Calculated properties

When monoclinic Mo2OCl8 (C2/m) is calculated with r²SCAN+U+rVV10, the electron effective mass is 3.50 m0.

When triclinic BP2H5 (P1) is calculated with r²SCAN+rVV10, the electron effective mass is 0.99 m0.

When orthorhombic Sr2BN2H (Pnma) is calculated with DFT (r2SCAN), the electron effective mass is 1.30 m0.

When tetragonal KBe4P3 (P4/mmm) is calculated with DFT (r2SCAN), the electron effective mass is 0.42 m0.

We ran DFT (r2SCAN) on orthorhombic ErSeF (Pnma) and found that its electron effective mass is 0.72 m0.

When AgPtRhO4 (Imma) is calculated with DFT (r2SCAN), the electron effective mass is 0.84 m0.

We ran DFT (r2SCAN) on triclinic Cd2(HF2)(PF6)F2 (P-1) and found that its electron effective mass is 0.55 m0.

We ran r²SCAN+rVV10 on RaCa4Te5 (C2/m) and found that its electron effective mass is 0.38 m0.

When monoclinic Ac3Tc2O10 (C2/m) is calculated with DFT (r2SCAN), the electron effective mass is 3.00 m0.

When rhombohedral CsK2Au3P2 (R-3m) is calculated with r²SCAN+rVV10, the electron effective mass is 0.29 m0.

We ran r²SCAN+rVV10 on monoclinic K2Tl3InCl6 (C2/m) and found that its electron effective mass is 0.46 m0.

We ran DFT (r2SCAN) on monoclinic CaGeSiO5 (C2/c) and found that its electron effective mass is 0.49 m0.

We ran r²SCAN+U on triclinic W2O2(PO4)(P2O7) (P-1) and found that its electron effective mass is 11.00 m0.

We ran r²SCAN+rVV10 on rhombohedral HgIn4P4S (R3m) and found that its electron effective mass is 0.09 m0.

We ran r²SCAN+rVV10 on orthorhombic GeSe (Imm2) and found that its electron effective mass is 0.26 m0.

We ran r²SCAN+rVV10 on tetragonal KPtPS4 (I4/mcm) and found that its electron effective mass is 0.68 m0.

When orthorhombic GaF3 (Pnma) is calculated with DFT (r2SCAN), the electron effective mass is 0.51 m0.

When monoclinic BaBOF3 (P21/c) is calculated with DFT (r2SCAN), the electron effective mass is 0.55 m0.

We ran DFT (r2SCAN) on orthorhombic MgZnO2 (Pmc21) and found that its electron effective mass is 0.31 m0.

When cubic perovskite GdAlO3 is calculated with DFT (r2SCAN), the electron effective mass is 47.00 m0.

We ran r²SCAN+rVV10 on monoclinic C12N2Br2F8 (P21/c) and found that its electron effective mass is 11.00 m0.

We ran r²SCAN+rVV10 on monoclinic C11H11FO2 (P21) and found that its electron effective mass is 8.20 m0.

We ran r²SCAN+rVV10 on rhombohedral Na4SmTm3Te8 (R-3m) and found that its electron effective mass is 0.49 m0.

When NaBa2TcN4 (Pmmn) is calculated with DFT (r2SCAN), the electron effective mass is 0.81 m0.